First-principles data

Cs₂SeBr₆ (P3̄m1) was studied in optB86b-vdW, where its atomic volume equals 34.2 Å³/atom.
Within r2SCAN meta-GGA, Cs₂TlSrBr₅ (P1̄) is found to have an E_form of -1.89 eV atom⁻¹.